Calculated properties

* α-cristobalite SiO2(101) with 4.9 single silanols per nm², band of the bend of CH bonded to two C and Hf (the 2nd highest in wavenumber of 6 such; one mode per cell) at the reacting site before the step O-Hf(C5H5)(NMe2)(OH)* + H2O → O-Hf(C5H5)(OH)2* + HNMe2 (earlier: HfCp(NMe2)3 binds at O-H and loses NMe2 as HNMe2, then H2O replaces the grafted group's NMe2 with OH, releasing HNMe2), 1.6 nm² cell: DFT-PBEsol (remark: not checked against measurements; rough, from few k-points) infrared intensity (per cell, summed over both in-plane directions) 1.7 km/mol
* Si(111) covered with hydrogen except at the reacting site, band of the bend of SiH bonded to three Si (2 modes per cell) at the reacting site after the step SiH4(g) → SiH3* + H* (at two neighbouring top atoms (bare Si and bare Si)), in-plane cell area of 1.2 nm²: rev-vdW-DF2 (remark: not checked against measurements; the product may have lower forms) infrared intensity (per cell, field normal to the surface) 0.0 km/mol
* hydroxylated alpha-Al₂O₃ (0001) carrying 15.3 × 10¹⁴ bridging OH/cm², band of the C-C stretch of CH2 bonded to C and Si (mixed with the rock of CH3 bonded to C; the higher in wavenumber of 2 such; one mode per cell) at the reacting site after the step O-H* + Si(nPr)Cl3 → O-Si(nPr)Cl2* + HCl, in-plane cell area of 1.4 nm²: r2SCAN+rVV10 (remark: not checked against measurements; the product may have lower forms) infrared intensity (per cell, field normal to the surface) 0.9 km/mol
* clean (0001) surface of the β polymorph of Si₃N₄, band of the antisymmetric deformation of CH3 bonded to two Si (the lower in wavenumber of 2 such; one mode per cell) at the reacting site after the step SiMe3(NMe2) → SiMe3* + NMe2*, in-plane cell area of 1.5 nm²: rev-vdW-DF2 (remark: not checked against measurements; the product may have lower forms) infrared intensity (per cell, field normal to the surface) 2.2 km/mol
* a-InGaZnO₄ surface at a coverage of 6.9 OH/nm², band of the O-H stretch of OH bonded to two Zn (one mode per cell) at the reacting site after the step O-H* + O-AlMe2* → (O)2AlMe* + CH4 (earlier: AlMe3 monomer binds at O-H and loses Me as CH4), in-plane cell area of 1.2 nm²: DFT-PBEsol (remark: not checked against measurements; one small patch, and a learned potential made the glass; another conformer than in r2SCAN+rVV10; the product may have lower forms) infrared intensity (per cell, field normal to the surface) 14 km/mol